Simulation summary

When a two-dimensional crystal of trigonal ordered GaTe₀.₅Se₀.₅ in P-3m1, #164 (2 monolayers) is calculated with PBE+D3(BJ), the mean NN distance is 2.518 Å, the separation of the outermost nuclei along the surface normal is 13.17 Å and the average layer spacing d_avg is 8.371 Å. We ran HSE06@PBE on an Oᵢ⁰ center in trigonal ordered WS₁.₅Se₀.₅ in P3m1, #156 (36 atoms/cell) and found that its theoretical widest band gap in the vicinity of the Fermi level is 0.858 eV and its theoretical E_gap (HOMO-LUMO) is 0.858 eV.